DFT results

With WC, we obtain for InCoSc2 in P4/mmm, tetragonal (-0.5% biaxial strain in the (100) plane) a mean density of states in a window of roughly ±0.2 eV centred on EF of 0.478 states/eV per atom, a mean magnitude of the group velocity on the Fermi surface of 4.300 10⁵ m/s, a spin polarization ratio near the Fermi energy of 16.50 % and a maximum local spin moment of 0.944 μB.
With PBEsol+SOC, we obtain for Rh5Pt in Cmmm a mean density of states in a window of roughly ±0.2 eV centred on EF of 1.447 states/eV per atom.
Calculations on NaSrBa2 in Cmm2, orthorhombic (on the lattice of Ba2SrCa) with optB88-vdW yield a mean density of states in a window of roughly ±0.2 eV centred on EF of 1.101 states/eV per atom.
With rev-vdW-DF2, we obtain for YZr2N3 in P-3m1 a mean density of states in a window of roughly ±0.2 eV centred on EF of 0.273 states/eV per atom.